Calculations on a Zn atom (bonded to 5 O at 2.02 to 2.21 Å) in a-InGaZnO₄ (cooling rate 270 K/ps) (defect-free, quenched sample 3) with HSE06 on r²SCAN geometries (remark: such values missed their lab check; a learned potential made the glass) yield a nuclear quadrupole coupling constant C_Q of ⁶⁷Zn of 18.4 MHz.

Calculations on TiCu₂P [I4₁/amd] (r2SCAN structure) with LAK + Boltzmann transport with a constant mean free path (remark: the same calculation in r2SCAN missed its lab check; the mean Hall coefficient's sign depends on the scattering that is assumed) yield a weak-field ordinary Hall coefficient at 295 K with the magnetic field along the a axis of -0.410 ×10⁻¹⁰ m³/C, an ordinary Hall resistivity per unit field ρ_H/B at 295 K for weak B along c (negative for electron-like conduction) of -3.47 ×10⁻¹⁰ m³/C and an orientation-averaged normal Hall coefficient at 295 K (low field, negative for n-type conduction) of -1.43 ×10⁻¹⁰ m³/C.

Calculations on wurtzite AlN with Lu on 33.3% of the cation sites (stress-free, one quasi-random Al32Lu16N48 cell) with r²SCAN (remark: the same calculation in HSE06 missed its lab check) yield a calculated bandgap energy (counting any defect levels) of 3.6 eV.

With HSE, we obtain for interstitial H near the interfaces of Hf₀.₅Zr₀.₅O₂ on an interfacial SiO₂ layer on Si(001) (0.3 Å into the amorphous SiO2 from interface 4, the lower (001) face of Si against SiO2, bonded to 1 O at charge +1, bonded to 1 Si at charge -1) (remark: one site in one model; its depth differs with its charge; this method missed its lab check; includes rebonding) a mass-weighted atomic displacement on charge capture or emission, ΔQ (+1/-1) of 10.7 amu^½ Å.

With HSE06 ΔSCF on r²SCAN+rVV10 geometries, we obtain for a C atom (in C2H6N; bonded to 3 H and N; 1.3 Å above the adsorbate-free surface's top heavy atom) of the adsorbed product of the step SiMe3(NMe2) → SiMe3* + NMe2* on clean m-ZrO₂(1̄11) (coverage 0.75 per nm²) (remark: its lab check passed, but had no case like this; the product may have lower forms) a C 1s BE (vs. E_vac of the adsorbate-free surface, one-point calibration to experiment) of 290.71 eV.

Calculations on the ligand transfer F* + SiCl2(CH3)2 → Cl* + SiFCl(CH3)2, which hands Cl to a top Zn atom (originally bonded to 4 F and 1 O) on fluorinated wurtzite ZnO(10-10), with 11.9 F per nm² (1.34 nm² cell) with r²SCAN+rVV10 (remark: the surface is metastable, as it has a lower form) yield a zero-point energy correction to the activation barrier, relative to the adsorbed state of 0.00 eV, a change in zero-point energy from the separated reactants to the transition state of 0.03 eV, a ΔZPE of adsorption before reaction of 0.02 eV and a zero-point contribution to the reaction energy with reactants and products both at infinite separation of 0.00 eV.

Calculations on the aqueous conversion of [Zn(C3H3NS)(H2O)5]²⁺ (octahedral, singlet, ligand bound by 1 ring N) to [Zn(C3H3NS)(H2O)4]²⁺ (trigonal bipyramidal, singlet, ligand bound by 1 ring N) (balanced by liquid water; ligand, in any protonation state: thiazole) with ωB97M-V/SMD//B3LYP-D4 with no outer waters (remark: not checked against measurements) yield a standard Gibbs energy change at 25 °C of 11.4 kJ mol⁻¹.

Calculations on CH₃O* → CH₃* + O* on Ru(0001) with optB88-vdW//rev-vdW-DF2 (remark: the same calculation in rev-vdW-DF2 missed its lab check) yield a transition-state energy relative to the adsorbed reactant of 1.27 eV.

With optB88-vdW//rev-vdW-DF2, we obtain for Si(CH3)(OCH(CH2N(CH3)2)(CH3)) adsorbed on Cu(111) (remark: the same calculation in rev-vdW-DF2 missed its lab check) a formation energy relative to CH₄(g), SiH₄(g), H₂O(g), NH₃(g) and H₂(g) of 2.81 eV.

Calculations on the reaction NH2* + H* → NH3(g) (recombinative desorption) at two neighbouring top atoms (Ga-NH2 and Ga-H) on otherwise H-capped GaN(0001) (in-plane strain ε = −1.5%) (H on three top atoms in four, 1.02 nm² cell) with r²SCAN+rVV10 (remark: the surface rearranged as it relaxed) yield a net Bader charge of the reacting H atom at the saddle point of 0.12 e and a net Bader charge of the reacting N atom at the saddle point of -1.21 e.

Calculations on the band of the Ge-Si stretch of SiH2 bonded to Cl and Ge (mixed with the motion of the slab's own bonds; one mode per cell) at the reacting site after the step SiH2Cl2(g) → SiH2Cl* + Cl* (at two bonded surface atoms (bare Ge and bare Ge)) on otherwise H-saturated Si(110) surface (1.3 nm² cell) with r²SCAN+rVV10 (remark: the product may have lower forms; less sure, as it couples to atoms that were held) yield a share of the assigned vibration in the band of 73 %.

Calculations on the reaction C4H11O3Si* + H* → Si(nBu)(OH)3 at a full inhibitor layer of butyltrihydroxysilane (bound by Si(nBu)(OH)3 + H* → SiC4H11O2* + H2O; 2.8 per nm²) on amorphous SiO₂ with 4.1 OH/nm² (1.45 nm² cell) with transition-state theory on r²SCAN+rVV10 (remark: this method missed its lab check on layers' densities and losses; a higher saddle may lie on the way; one patch of a glass that a learned potential made; the saddle covers only part of the step; the slab has a lower form) yield a log10 of net reaction events per site per second at 150 °C, disregarding competing reactions of -14.2, a log10 of net reaction events per site per second at 250 °C, disregarding competing reactions of -7.5, a log10 of net reaction events per site per second at 350 °C, disregarding competing reactions of -3.0 and a log10 of net reaction events per site per second at 450 °C, disregarding competing reactions of 0.2.

Calculations on fluorinated bixbyite In₂O₃(111), with 3.4 bridging F per nm², after replacing 0.6 O per nm² by 2 F each (1.78 nm² cell) with r²SCAN+rVV10 (remark: from a provisional projection) yield an ICOHP before modification, averaged over the intact back bonds to the F and O neighbors of surface In that goes on to bind 1 added F of -3.52 eV and a mean ICOHP of the retained back-bonds between surface In bound to 1 newly introduced F and its F and O neighbours, following modification of -3.52 eV.

With ωB97M-V/SMD//B3LYP-D4 with no outer waters, we obtain for [ZnF₃(H₂O)₂]− in water (trigonal bipyramidal, singlet) a Wiberg index W_Zn–F of 0.16 and a Zn–O(H2O) WBI of 0.08.

Calculations on the loss of the CH₃CH(CH₂)CH₃ ligand from Al(CH₃CH(CH₂)CH₃)I2* to form AlI₂* and CH₃CH(CH₂)CH₃* on the Al-terminated (110) surface of Al₃Ti with r²SCAN+rVV10//rev-vdW-DF2 (remark: the same calculation in rev-vdW-DF2 missed its lab check) yield a TS energy vs. gas-phase reactant of -1.81 eV.

With transition-state theory on HSE06-D3(BJ)//r²SCAN+rVV10, we obtain for the reaction O-H* + MoCl5 → O-MoCl4* + HCl at a full inhibitor layer of bis(dimethylamino)dimethylsilane (bound by SiMe2(NMe2)2 + H* → SiC4H12N* + C2H7N; 1.7 per nm²) on amorphous HfO2 with 6.7 OH per nm² (1.19 nm² cell, gas at 10 Pa) (remark: not checked against measurements; from a constrained structure, not a true saddle; its electronic state is in doubt; one patch of a glass that a learned potential made; with estimated vibrations) an Arrhenius activation energy of the reaction from the adsorbed state at 400 °C of 0.26 eV, a log10 of the rate constant from the adsorbed state in s⁻¹ at 400 °C of 8.8 and a log10 of the reaction probability per impingement at T = 400 °C of -2.2.

With HSE, we obtain for a vacancy–titanium defect pair (V_C–Ti_Si) in 4H-silicon carbide (on the hexagonal site of C and the quasi-cubic site of Si, net spin 1 μB at charge -1 and 0 μB at charge -2) a mass-weighted structural difference ΔQ = (Σ m_i ΔR_i²)^½ between charge states -1 and -2 of 1.11 amu^½ Å and a maximum displacement of any atom between the q = -1 and q = -2 geometries of 0.10 angstrom.

With HSE, we obtain for Ge on N's site in β-Si3N4 [P63/m] (charge -2, spin 1/2, on the N site with 3 Si at a mean 1.74 Å, about Cs symmetry, nucleus: Si with 4 N at 1.67 to 1.74 Å, 3.05 Å from the atom with the most spin, mean of 2 alike) (remark: this charge is never the stable one) a Voronoi atomic spin population ρ of 0.032 electrons, an atomic s spin population ρ_s (PAW sphere) of 0.012 electrons, a local p-channel spin population (PAW-sphere projection) of 0.016 electrons and an integrated d spin density inside the atomic PAW sphere of 0.003 electrons.

Calculations on an O atom (bonded to 2 In and 2 Zn; 3.08 Å from the defect) at interstitial H (charge +1; as a hydroxyl; nearest metals Zn at 2.4 Å, Zn at 2.6 Å, In at 2.7 Å, In at 2.9 Å and Zn at 3.0 Å) in amorphous InGaZnO_x (In/Ga/Zn molar ratio 5/1/6) with LAK on r²SCAN geometries (remark: such values missed their lab check; a learned potential made the glass) yield a ¹⁷O quadrupolar coupling constant C_Q of -0.22 MHz.

With r²SCAN, we obtain for scandium solute at the Σ3[11̄0](112) symmetrical tilt grain boundary in body-centered cubic molybdenum (one solute atom per 0.73 nm²) (remark: this method missed its lab check) an E_seg,min (from a bulk Mo substitutional site, negative if bound) of 0.00 eV.

With binary-encounter-Bethe (BEB) theory on Hartree-Fock orbitals with an ωB97M-V threshold, we obtain for gaseous AlMe(SiH3) (name: methyl(silyl)aluminium) (remark: not checked against measurements) a total electron-impact ionization cross section Q_ion(50 eV) of 11.4 Å², a total electron-impact ionization cross section Q_ion(70 eV) of 11.3 Å², a total electron-impact ionization cross section Q_ion(100 eV) of 10.4 Å², a total electron-impact ionization cross section Q_ion(200 eV) of 7.60 Å², a total electron-impact ionization cross section Q_ion(500 eV) of 4.19 Å² and a total electron-impact ionization cross section Q_ion(1000 eV) of 2.47 Å².

With RPBE + transition-state theory with r²SCAN vibrations, we obtain for Sc on Al's site paired with one Al vacancy in ScAl [Pm3̄m] (remark: the same calculation in r2SCAN missed its lab check on diffusion in compounds) a log10 of the defect diffusion coefficient in cm²/s at 300 °C of -14.7.

Calculations on slip by [001] on (010) in TiO2 [P42/mnm] (between atomic planes 0.90 Å apart) with r²SCAN yield a length of the slip vector, b of 2.953 angstrom.

Calculations on the Σ75 (7-51)[11-2] symmetric tilt grain boundary in fluorite NiSi2 with PBEsol + Landauer transport (remark: the same calculation in r2SCAN missed its lab check on pure metals' clean boundaries; a lower structure may exist; may depend on the cell's size) yield a resistance-area product of 2.80 fΩ m², an average probability of electron reflection of 61.9 % and a Landauer conductance per unit area of 0.2210 ×10¹⁵ S/m².

With DFT-LDA, we obtain for non-polar orthorhombic (Pbcn) HfO2 with Te on 3.12% of the cation sites (stress-free, one quasi-random Hf31TeO64 cell) (remark: not checked against measurements) a shortest lattice parameter of the pseudocubic cell of 4.891 angstrom, an intermediate edge length of the pseudocubic cell of 5.157 angstrom and a pseudocubic long-axis length of 5.648 angstrom.

Calculations on the gas-phase dissociative electron attachment e⁻ + AsH2(tBu) → AsH(tBu) + H⁻ with r²SCAN-D4//ωB97X-D3(BJ) (remark: not checked against measurements) yield a thermodynamic threshold (T = 0 K) of 2.35 eV.

Calculations on scission of surface-bound Al(CH₃)Cl into surface-bound AlCl and CH₃ on Co(0001) with rev-vdW-DF2 (remark: this method missed its lab check; no saddle, as the path falls straight to the products) yield a forward barrier on the proposed reaction coordinate, measured from the adsorbed reactant of 0.19 eV.

With r²SCAN+rVV10, we obtain for an unsupported (101̄0) nanosheet of 6 cation layers taken from the wurtzite polymorph of AlN (P6_3mc) (bare) (remark: not checked against measurements) an average bond length of 3-fold coordinated surface N of 1.80 angstrom, a ⟨q_Bader⟩ of surface N_3c of -2.33 e, an average bond length of 4-fold coordinated surface N of 1.88 angstrom and a ⟨q_Bader⟩ of surface N_4c of -2.43 e.

With ωB97X-D3(BJ), we obtain for gaseous Mo(NH3)⁻ (sextet, anion of: amminemolybdenum) (remark: the ion is at best metastable) a r(Mo-N) of 2.425 angstrom.

Calculations on the gas-phase reaction Hf(MeCp)2Me(OMe) + NH3 → Hf(MeCp)2Me(NH2) + MeOH with CCSD(T)//ωB97M-V (remark: not checked against measurements; the barrier from the reactants' complex may be much higher) yield an apparent enthalpy barrier of the single step at 298 K, relative to infinitely separated reactants of 75.3 kJ mol⁻¹.

With rev-vdW-DF2, we obtain for NH₂ adsorbed on CsCl-type RuSi(110) with Ru/Si termination a smallest bond length between N of the adsorbate and Si of the surface of 1.84 angstrom, a smallest bond length between N of the adsorbate and Ru of the surface of 2.27 angstrom and a N–H bond length in the adsorbate of 1.02 angstrom.

Calculations on an In atom (neighbours O at 2.07, 2.10, 2.16, 2.21, 2.41 and 2.47 Å; nearest metal Ga at 2.88 Å; 4.02 Å from the defect) at an O vacancy (charge +1; the missing O was bonded to 1 In and 2 Ga; nearest metals Ga at 1.7 Å, In at 2.1 Å, Ga at 2.5 Å, In at 3.1 Å and Ga at 3.6 Å) in amorphous In-Ga oxide (In:Ga = 1:2) with r²SCAN (remark: a learned potential made the glass; this form is never the stable one in HSE06) yield a s contribution to the local spin moment in the PAW sphere of 0.004 electrons, a l = 1 projected spin population in the atom's PAW augmentation sphere of 0.001 electrons and an on-site d spin population (PAW sphere) of 0.000 electrons.